RPBE//r2SCAN+rVV10 gives the etch step *PtO + *O → PtO2(g) (the Pt is an adatom, and takes O from the terrace) on Pt(111) with 8.4 O per nm² on its terrace (1.07 nm² cell) (remark: not checked against measurements) a reaction energy (to the separated products) of -1.14 eV, a reaction energy (to the adsorbed products, before desorption) of -1.57 eV and a desorption energy of the gaseous product of 0.42 eV.
r2SCAN+rVV10//rev-vdW-DF2 predicts that the reaction CH3N(CH3)CHCN(CH3)CH3* + O* → CH3N(CH2)CHCN(CH3)CH3* + OH* on Co(0001) (remark: not checked against measurements) has a reaction energy (each species adsorbed separately) of 0.02 eV.
RPBE//rev-vdW-DF2 predicts that the reaction HCHO* → HCO* + H* on Ni-terminated δ-Ni2Si(100) (axes b < a < c) (remark: not checked against measurements) has a reaction energy (each species adsorbed separately) of -0.11 eV.
r2SCAN+rVV10//rev-vdW-DF2 gives the reaction of adsorbed cyclo[C(CHC)CHCHCHCH] with adsorbed O to adsorbed cyclo[C(CHC)CCHCHCH] and OH on Ir(111) (remark: not checked against measurements) a reaction energy (each species adsorbed separately) of 0.78 eV.
RPBE//rev-vdW-DF2 gives the reaction Sc(CH3)Cp2* → ScCp2* + CH3* on Al/Sc-terminated Al3Sc(111) (remark: this method puts whole depositions too far uphill) a reaction energy (each species adsorbed separately) of -0.36 eV.
r2SCAN+rVV10//rev-vdW-DF2 gives BH2F* → BHF* + H* on Rh(111) (remark: not checked against measurements; the slab's lower magnetic state isn't used) a reaction energy (each species adsorbed separately) of -1.44 eV.
RPBE//rev-vdW-DF2 gives CH2C(C)CHCHC_ads → CHCHC_ads + CH2CC_ads on ScSi(010) (Sc/Si-term., c < a < b) (remark: not checked against measurements) a reaction energy (each species adsorbed separately) of 0.21 eV.
rev-vdW-DF2 predicts that the reaction CH3C(C)(CH2)NH2* → CH3C(CH2)NH2* + C* on Mo/N-terminated β-Mo2N(001) (remark: not checked against measurements) has a reaction energy (each species adsorbed separately) of -0.51 eV.
RPBE//rev-vdW-DF2 gives the reaction acac* → CH3C(CH)O* + CH3CO* on Mo(110) (acac: acetylacetonate) (remark: not checked against measurements) a reaction energy (each species adsorbed separately) of -0.47 eV.
r2SCAN on r2SCAN+rVV10 geometries gives the reaction Si-CH3 + HF → Si-F + CH4 of one molecule with one Si-CH3 bond in OSG network (SiCOH) of composition Si30C10O55H30 with a third as many CH3 groups as silicon atoms (mean over 3 typical bonds) (remark: the same calculation in r2SCAN+rVV10 missed its lab check on reaction energies; the glass is a bond-switching model) a reaction energy (from the free gas and the empty glass, with the by-product removed to the gas, negative if favourable) of -1.62 eV.
r2SCAN+rVV10//rev-vdW-DF2 gives the reaction Mo(PF3)6* → Mo(PF3)5* + PF3* on Si-terminated tetragonal MoSi2(112) precovered with 15.7 Si per nm² (1.65 nm² cell) (remark: this method puts whole depositions too far uphill; the surface itself rearranges; the layer rearranges into a lower form than its reference; the search may have missed a lower arrangement of the layer; the layer is metastable) a reaction energy (each species adsorbed separately) of -0.61 eV.
rev-vdW-DF2 gives Al(CH3CH(CH2)CH3)F* → Al(CH3CH(CH2)CH3)* + F* on the Al/Co-terminated CoAl(110) surface (remark: this method puts whole depositions too far uphill) a reaction energy (each species adsorbed separately) of 0.54 eV.
RPBE//rev-vdW-DF2 gives the reaction Al(CH3CH(CH2)CH3)(N(CH3)2)* → Al(CH3CH(CH2)CH3)* + N(CH3)2* on Al-terminated Al3Ti(110) (remark: this method puts whole depositions too far uphill) a reaction energy (each species adsorbed separately) of 0.16 eV.
optB88-vdW//rev-vdW-DF2 gives the reaction NbF5* + SiI3* → NbF4* + SiFI3* on Si-terminated NbSi2(10-12) (remark: this method puts whole depositions too far uphill) a reaction energy (each species adsorbed separately) of 0.15 eV.
rev-vdW-DF2//r2SCAN+rVV10 predicts that the reaction Ru(tmm)(CO)3 → C7H5O3Ru* + H* (by C-H scission; Ru(tmm)(CO)3 = tricarbonyl(trimethylenemethane)ruthenium) at a full inhibitor layer of CF3COOH (bound by CF3COOH → C2O2F3* + ½ H2; 6.3 per nm²), less one molecule per cell, on bare Ru(0001) (1.57 nm² cell) (remark: not checked against measurements; the inhibitors move aside, over an unknown barrier) has a reaction energy (from the separated reactants to the adsorbed products) of 0.72 eV.
rev-vdW-DF2//r2SCAN+rVV10 gives the etch step (*Si)3SiCl + HCl(g) → (*Si)2SiCl2 + *SiH (HCl breaking the Si-Si back bond) on Si(111):H with one H per top Si (1.15 nm² cell) (remark: not checked against measurements; other bonds change too) a reaction energy (from the separated reactants to the product) of 0.25 eV.
optB88-vdW//r2SCAN+rVV10 predicts that the reaction O-H* + HfCp2Me2 → O-Hf(C5H5)Me2* + CpH (HfCp2Me2 = bis(cyclopentadienyl)dimethylhafnium) on a-HfO2 (6.7 OH/nm²) (1.19 nm² cell) (remark: not checked against measurements; one patch of a glass that a learned potential made) has a reaction energy (from the separated reactants to the adsorbed products) of -1.10 eV, a reaction energy (from the separated reactants to the separated products) of -0.53 eV and a desorption energy of the gaseous product of 0.57 eV.
r2SCAN+rVV10 predicts that the reaction O-H* + Ru(tmm)(CO)3 → O-Ru(CO)3(tmm·H)* (Ru(tmm)(CO)3 = tricarbonyl(trimethylenemethane)ruthenium) at a full inhibitor layer of aniline (bound by aniline + OH* → C6H6N* + H2O; 2.7 per nm²) on amorphous TiO2 with 4.1 OH per nm² (1.46 nm² cell) (remark: not checked against measurements; one patch of a glass that a learned potential made; other bonds change too) has a reaction energy (from the separated reactants to the adsorbed products) of -1.20 eV.
rev-vdW-DF2 gives the reaction SiCl3* → SiCl2* + Cl* on Si-terminated ZrSi2(021) (axes c < a < b) (remark: not checked against measurements) a reaction energy (each species adsorbed separately) of -0.67 eV.
RPBE//rev-vdW-DF2 gives the bond-breaking step that turns adsorbed CH3N(CH)CH3 into adsorbed CH3N(C)CH3 plus hydrogen adatom on Al/Rh-terminated RhAl(110) (remark: not checked against measurements) a reaction energy (each species adsorbed separately) of -0.33 eV.
rev-vdW-DF2 gives adsorbed Si3H8 + adsorbed Br → adsorbed SiH3SiH2SiH2 + adsorbed HBr on Si-terminated tetragonal WSi2(112) (remark: not checked against measurements) a reaction energy (each species adsorbed separately) of 0.61 eV.
RPBE//rev-vdW-DF2 gives PH* → H* + P* on Co/Si-terminated CoSi(100) (remark: not checked against measurements) a reaction energy (each species adsorbed separately) of -0.10 eV.
ωB97M-V//r2SCAN+rVV10 predicts that the reaction O-H* + SiMe(NMe2)3 → O-SiMe(NMe2)2* + HNMe2 (SiMe(NMe2)3 = tris(dimethylamino)(methyl)silane) on a-Al2O3 (7.2 OH/nm²) (1.11 nm² cell) (remark: not checked against measurements; one patch of a glass that a learned potential made; the gaseous product is hardly bound there; the slab has a lower form) has a reaction energy (from the separated reactants to the adsorbed products) of -0.61 eV.
rev-vdW-DF2 predicts that the reaction CH2NH2* → CH2* + NH2* on Si-terminated IrSi(011) (axes b < a < c) (remark: not checked against measurements) has a reaction energy (each species adsorbed separately) of -0.44 eV.